Simulation summary

compound	symmetry	system	method	result
Mo2N	P63/mmc	(20-21) surface	r2SCAN	surface formation energy 2.93 J m-2
Cs1 Hf5 S16 Sc25 Se32	P2/m	-	r²SCAN+rVV10	calculated density 4.18 g/cm^3; energy above the convex hull of competing phases 43 meV atom⁻¹; cohesive energy of the solid 5.42 eV per atom
Ga3 Ge2 In1 S2	C2	-	r2SCAN	donor level depth EC − ED (hydrogenic model) 3.9 meV; donor Bohr radius 115.9 Å; total (electronic + ionic) dielectric constant ε0 for screening of a point charge 16.1
F6 Nb1 O2 V1 (010)	Amm2	-	HSE06, as a correction to r²SCAN+rVV10	IP_HSE06 10.89 eV; E_vac − E_CBM (HSE06, most stable face) 7.01 eV
Ba2 O5 Sm1 Tl1	Pnma	-	r2SCAN	calculated density 6.87 g/cm^3; energy above the convex hull of competing phases 10 meV atom⁻¹
Cr3 O5 Rb1	P21/m	-	HSE06	theoretical smallest direct band-gap energy Eg,dir 4.19 eV
GaBO3 (gallium borate)	P6322	(10-12) slab	r2SCAN	surface formation energy 0.80 J m-2
C4 Mo35	I4/mmm	-	r2SCAN	magnetic moment per atom 0.00 μ_B/atom
SrCr3O4	Pm-3n	-	r2SCAN	largest local moment 2.82 Bohr magnetons; magnetization 0.00 T; FM stabilisation energy against the most favourable competing order -316 meV per magnetic atom
Al2 S3 Se1 Zn1	Pnma	-	r²SCAN+rVV10	atomic volume 21.7 Å³ per atom
Ag5 Cu1 (010)	Cmmm	-	the study of adsorption in HSE06+D4 (starting from r²SCAN's structures)	HSE06-D4 Ead of H 0.05 eV; CO adsorption energy (HSE06+D4) -0.25 eV; ΔΔE_ads(H − CO) with the D4-corrected HSE06 hybrid functional 0.30 eV
Ni1 O7 Tc1 V1	P-3	-	r²SCAN+U+rVV10	energy above the convex hull of competing phases 22 meV atom⁻¹